First-principles data

- Mn2Si2O7 (No. 12): r²SCAN+U shifted to the HSE06 gap long-wavelength refractive index 1.88, electronic dielectric constant 3.53, index of refraction at 589 nm 1.93, optical birefringence (λ → ∞) 0.232, optical birefringence at 589 nm 0.266, Abbe coefficient 21